Within PBE+D3(BJ), PtSeTe [P3m1] is found to have a density of states within about 0.2 eV of the Fermi energy of 0.340 states/eV per atom and a ⟨vF⟩ of 5.410 10⁵ m/s. Within PBEsol, Hf2ZrRuN4 [Pmmm] (on the lattice of Hf2TiRuN4) is found to have a density of states within about 0.2 eV of the Fermi energy of 0.342 states/eV per atom. HfTi3 [Imm2] (+1.2% uniaxial strain along [100]) was studied in vdW-DF2, where its density of states within about 0.2 eV of the Fermi energy equals 1.175 states/eV per atom, its ⟨vF⟩ equals 2.469 10⁵ m/s, its strain energy equals 1.075 meV/atom and its σ (uniaxial, tension positive) equals 1.153 GPa. hexagonal ZnLiB2 [P-6m2] (under 2 GPa pressure) was studied in PBEsol, where its density of states within about 0.2 eV of the Fermi energy equals 0.151 states/eV per atom and its ⟨vF⟩ equals 10.46 10⁵ m/s. orthorhombic Co2RhRu [Cmmm] ((001) biaxial strain, ε = -0.8%) was studied in PBEsol, where its density of states within about 0.2 eV of the Fermi energy equals 1.353 states/eV per atom, its ⟨vF⟩ equals 3.577 10⁵ m/s, its spin polarisation of the electronic states near the Fermi level equals 0.89 %, its max. atomic spin moment ms equals 0.840 μB, its strain energy equals 2.793 meV/atom and its average in-plane normal stress (+ tensile, − compressive) equals -4.589 GPa. Within PBE, cubic PtCo2Ge [Fm-3m] is found to have a density of states within about 0.2 eV of the Fermi energy of 1.141 states/eV per atom, a ⟨vF⟩ of 2.537 10⁵ m/s, a spin polarisation of the electronic states near the Fermi level of -59.21 % and a max. atomic spin moment ms of 1.362 μB. Within LAK, Ga-II [I-43d] ((111) biaxial strain, ε = -0.5%) is found to have a density of states within about 0.2 eV of the Fermi energy of 0.360 states/eV per atom. MnCoPd3Pt3 [Pmm2] was studied in PBEsol, where its density of states within about 0.2 eV of the Fermi energy equals 1.269 states/eV per atom, its spin polarisation of the electronic states near the Fermi level equals -40.23 % and its max. atomic spin moment ms equals 3.833 μB. cubic Pb3Sr [Pm-3m] ((111)-plane biaxial strain: +3%, cell clamped out of plane) was studied in SCAN, where its density of states within about 0.2 eV of the Fermi energy equals 0.361 states/eV per atom, its strain energy equals 15.24 meV/atom and its average in-plane normal stress (+ tensile, − compressive) equals 2.424 GPa. ZrNb2 [Fd-3m] was studied in SCAN, where its density of states within about 0.2 eV of the Fermi energy equals 1.827 states/eV per atom. Within LDA, monoclinic NiPdCo2Fe2 [Cm] (remark: doubtful) is found to have a density of states within about 0.2 eV of the Fermi energy of 0.927 states/eV per atom and a spin polarisation of the electronic states near the Fermi level of -63.21 %. A sheet of TaSnSe4 (+2% biaxial strain in its plane) was studied in PBE, where its density of states within about 0.2 eV of the Fermi energy equals 0.455 states/eV per atom, its strain energy equals 6.433 meV/atom and its mean in-plane stress (σxx + σyy)/2 (negative in compression) equals 1.188 N/m. Within AM05, AlGa4 [P4/nbm] (on the lattice of InGa4) is found to have a density of states within about 0.2 eV of the Fermi energy of 0.416 states/eV per atom. tetragonal WGeSi [I4mm] ((100) biaxial strain, ε = +0.75%) was studied in PBE, where its density of states within about 0.2 eV of the Fermi energy equals 0.179 states/eV per atom and its ⟨vF⟩ equals 4.781 10⁵ m/s. L12-ordered CuAu3 (+2% axial strain in the [001] direction) was studied in LDA, where its density of states within about 0.2 eV of the Fermi energy equals 0.304 states/eV per atom, its ⟨vF⟩ equals 8.286 10⁵ m/s, its strain energy equals 1.333 meV/atom and its σ (uniaxial, tension positive) equals 1.513 GPa. monoclinic Pt3Se2Te4 [C2/m] (44% unlike-species pairs, C2/m ordering) was studied in r2SCAN+D3(BJ), where its density of states within about 0.2 eV of the Fermi energy equals 0.294 states/eV per atom and its energy difference ΔE with respect to the Cm ordered configuration equals -6.771 meV/atom.